1. Ta–O bond cleavage in TaO(OH)₂-OTaO(OH)₂ (a cluster model of Ta₂O₅) by aqueous NH₂OH attacking through its O atom, 3 additional explicit H₂O, etchant at 1 mol L⁻¹, path starting with binding of the new group at the metal center: r²SCAN-D4/SMD//B3LYP-D4 (remark: this method missed its lab check; the metal has fewer neighbors than in many solids, so may react far more easily than its film; the metal may hold too few waters; ωB97M-V's barriers on metals are below measured ones; forms with a further bridge, which can be much lower, were left out) Δ‡G at 25 °C (greatest increase from the reactants or any preceding local minimum) 52.0 kJ/mol, log10 of the per-bond transition state theory rate in s⁻¹ at 25 °C in 1 M etchant 3.7
2. gas-phase dissociative electron attachment e⁻ + Cu(CO)2 → Cu(CO)⁻ (as loosely held pieces) + CO: PBE0-D3(BJ)//ωB97X-D3(BJ) (remark: not checked against measurements; a ground state's spin is unsure) 0 K thermochemical limit for the reaction 0.64 eV